Compound  Space group  Case  Functional  Remark  Result
Fe-Rh-Pt compound Fe₂Rh₂Pt₅  Fmmm, No. 69  (010) surface plane, d_slab = 11.4 Å  PBEsol+DMFT  -  calculated band gap 0.00 eV
Co-Pt compound CoPt₂  I4₁/amd, No. 141  (110) surface plane, d_slab = 5.4 Å  DFT-PBEsol  -  work function 5.17 eV
In3Ga5Se4S4  Pm  sheet, 1 layer  PBEsol+D3  doubtful  ionization potential 5.84 eV
LaY4Al2  -  (11-20) film, about 8 Å thick (on the ordered crystal's own axes), with Ga for the outermost Al  DFT-PBEsol  -  work function 3.34 eV
BaCaHf2O6  Imm2  N substituting for O (site 2 of 3), 1 in 18  SevenNet-0 (machine-learned potential)  -  substitution energy 5.19 eV
KBrF6  R-3m  Rb substituting for K, 1 in 8  DFT-HSE06  -  lattice constant a 7.749 Å; lattice constant c 7.544 Å; mean distance from the doped site to its 12 nearest neighbours 3.073 Å; change in volume per atom 1.272 %
SrH₂O₂  Pnma, No. 62  lead atom occupying a strontium lattice site (Pb_Sr), substituted fraction x = 1/8  optB88-vdW  -  calculated widest gap near the Fermi level 3.888 eV; calculated gap between filled and empty levels 3.888 eV
magnesium zinc oxide (Mg₃ZnO₄)  P4̄3m, No. 215  neutral vacancy on the zinc sublattice (V_Zn), periodic cell with 32 atoms  SOGGA11  -  net spin moment of the cell 2 μB; largest spin moment on one atom 0.305 μB
iridium gold telluride (Ir₂AuTe₄)  Fd3̄m, No. 227  neutral vacancy on the iridium sublattice (V_Ir), periodic cell with 56 atoms  r2SCAN+SOC  -  density of states within about 0.4 eV of the Fermi level 0.384 states/eV per atom
Hf2PtS2Te4  Cm  -  HSE06+D3(BJ)  -  calculated band gap 0.61 eV
MnPdO4  -  sheet  DFT-r2SCAN  -  ionization potential 8.20 eV
Ba-Y-Pd-Ga compound BaYPd₂Ga₂  P3̄m1, No. 164  -  HISS  -  calculated band gap 0.00 eV
Ta₈BP₃  P422, No. 89  -  SCAN+rVV10  doubtful: it includes the strain energy of another functional's geometry  formation energy -0.62 eV/atom
benitoite-type BaSi₄O₉  -  bromine atom occupying an oxygen lattice site (Br_O) (2-fold site), substituted fraction x = 1/18  r2SCAN+D3(BJ)  -  net spin moment of the cell 1 μB; largest spin moment on one atom 0.101 μB
Sc-Zr-Ir-Ag compound ScZrIrAg  F4̄3m, No. 216  (110) surface plane, d_slab = 7.0 Å  DFT-r2SCAN  -  mean distance to the nearest neighbour 2.780 Å; distance between the film's outermost nuclei 4.908 Å; shortest distance between two atoms 2.616 Å
Mg-La-Bi compound MgLa₃Bi₅  P6₃/mcm, No. 193  -  DFT (LDA)  -  density of states within about 0.4 eV of the Fermi level 0.561 states/eV per atom